Simulation summary

BaNb2O6 (Pmma) (-1.6% biaxial strain in the (010) plane) was studied in DFT-PBEsol (remark: doubtful: the result may have an error that comes from the set-up or the analysis), where its m$_{e}$* equals 0.59 m_e.
alpha-nickel(II) molybdate (+0.8% biaxial strain in the (001) plane) was studied in DFT-HSE06 (remark: doubtful), where its m$_{e}$* equals 3.92 m_e.
potassium strontium lead iodide (K$_{2}$SrPbI$_{6}$) (Fm$\bar{3}$m, no. 225) was studied in DFT-r2SCAN, where its m$_{e}$* equals 0.36 m_e.
Within DFT-r2SCAN, Bi1 Br1 Ca1 Te2 (C2/m, no. 12) is found to have a m$_{e}$* of 0.27 m_e.
C$_{4}$H$_{9}$NO$_{3}$ (P2$_{1}$2$_{1}$2$_{1}$, no. 19) was studied in r2SCAN+D4 (remark: doubtful), where its m$_{e}$* equals 7.69 m_e.
Within DFT-PBEsol, In2AlAs3 (Imm2) (remark: doubtful: the gap is so narrow that the bands may be inverted) is found to have a m$_{e}$* of 0.02 m_e.
nickel zirconium tin oxide (Ni$_{2}$ZrSnO$_{6}$) (R3, no. 146) (spins ferromagnetic) was studied in optB88-vdW, where its m$_{e}$* equals 2.83 m_e.
Be2 Bi1 P3 Si2 (C2, no. 5) was studied in DFT-HSE06, where its m$_{e}$* equals 0.23 m_e.